DFT results

- Na2ZrF6 (P21/c): PBE0 static ε$_r$ 8
- LaZnSbO (No. 129): r²SCAN+rVV10 with the gap of HSE06, with independent particles imaginary part of the film's refractive index at 193 nm 1.95, real part of the film's complex refractive index at 193 nm 1.44
- YCrB4 (Pbam), (110) surface: r²SCAN surface energy 3.0 J/m²
- (100)-oriented Co$_3$Ga$_2$Ge surface (No. 65): r²SCAN surface energy 1.4 J/m²
- CuHgS$_2$ (No. 122): HSE ρ$_{calc}$ 6.40 g cm⁻³, energy relative to competing phases 127 meV/atom
- In$_3$Te (No. 74): r²SCAN+rVV10 compression modulus 37 GPa
- TlZnGaO$_4$ (No. 160): r²SCAN shear elastic modulus 50 GPa, modulus of elasticity in tension 137 GPa
- In$_4$SbTe$_3$ (No. 139), species: O2: r²SCAN+rVV10 energy liberated on incorporation of O$_2$ 5.83 eV per molecule, first-step gravimetric O$_2$ capacity 2.5 %
- Mg$_6$SiO$_8$ (No. 225): r²SCANh calculated minimum direct band gap 6.84 eV, ρ$_{calc}$ 3.53 g cm⁻³, energy relative to competing phases 44 meV/atom
- BiMoO4 (Cmcm): r²SCAN E$_{form}$ -1.8 eV per atom
- Ga$_4$SnSb$_2$Te (No. 121), temperature: 600, bands: hse06, doping: 19: Boltzmann transport at a constant relaxation time (r²SCAN's bands fitted to HSE06's, with spin-orbit coupling) Seebeck coefficient at 600 K and an electron concentration of 10¹⁹ cm⁻³ in the constant relaxation time approximation -241 μV/K, electron inertial (conductivity) effective mass at 600 K for n = 10¹⁹ cm⁻³ 0.13 m_0, N$_v$*K* (n-type, 10¹⁹ cm⁻³, 600 K) 3.9, n-type PF_max (600 K, τ = 10 fs) 36.5 μW/(cm K²), maximum n-type power factor along the best axis at 600 K (τ = 10 fs) 36.7 μW/(cm K²), n-type PF_best/PF_worst at 600 K and the optimal doping for the best axis 1.0
- RbMg$_4$Bi$_3$ (No. 123): r²SCAN shear elastic modulus 12 GPa, modulus of elasticity in tension 31 GPa
- LaY$_3$Sc$_4$O$_{12}$ (No. 6): Boltzmann equation in the hybrid HSE06 κ$_C$/(κ$_P$ + κ$_C$) at 300 K (phonon BTE, HSE06) 22.96 %, ratio of largest to smallest principal lattice thermal conductivity at 300 K from the phonon Boltzmann equation at the HSE06 level 1.20, lattice thermal conductivity along the least conductive direction at 300 K (BTE, HSE06) 2.46 W/(m·K), phonon ⟨Γ/ω⟩ at 300 K (HSE06, BTE) 3.88 %, direction-averaged lattice thermal conductivity κ$_{lat}$ at 300 K from the HSE06 phonon BTE 2.73 W/(m·K), average lattice thermal conductivity at 300 K for a grain size of 20 nm (HSE06) 1.62 W/(m·K)
- Gd$_2$W$_2$O$_9$ (No. 14): Boltzmann equation in r²SCAN r2SCAN BTE coherent share of κ$_{lat}$ at 300 K 21.27 %, mean relative phonon linewidth at 300 K (BTE, r2SCAN) 2.53 %
- ordered MgSe$_{0.75}$S$_{0.25}$ (No. 160): DD-RSH-CAM with spin-orbit coupling calculated bandgap difference (lowest direct − fundamental, DD-RSH-CAM) 0.00 eV
- (121)-oriented Sc$_2$Ni$_2$Zn surface (No. 83), nonmagnetic calculation: r²SCAN (remark: perhaps lowered by a distortion) surface energy 1.5 J/m²